First-principles data

DFT (r2SCAN) run on EuTe (europium(II) telluride) (Fm-3m, No. 225) finished: mean Fermi velocity = 1.678 10⁵ m/s, largest spin moment on one atom = 6.552 μB; vs expt.: ordered moment 6.94 μB (NaCl type, for Eu, extrapolated to 0 K)
DFT (PBEsol) run on Ag3Co (Pmm2, No. 25), +3% uniaxial strain along [100] (remark: doubtful) finished: mean Fermi velocity = 2.429 10⁵ m/s